First-principles data

Formula; Symmetry; Case; Method; Remark; Result; measured
rhodium; Fm-3m; (111) cleavage through a layer of substitutional Ru on Rh sites, Γ_Ru = 4.0 nm⁻² (1 per 4 primitive 2D cells), cell charge q = 0, cut between atomic planes spaced by 2.19 Å, post-cleavage state with Ru on the geometry-optimized surface; r2SCAN; "may be of another magnetic state; r2SCAN probably overstates the clean faces' magnetism"; work function (of the face with Ru) 5.14 eV; -
(30-32)-oriented cobalt surface; P6₃/mmc; vicinal, unreconstructed, terrace plane: (10-11), terrace termination: short d12, edge termination: lowest PBEsol energy, min. CN: 8 (Co); RPBE on rescaled PBEsol geometries; not checked against measurements; work function 4.56 eV; Co (phase not stated): work function 5 eV (typical literature value)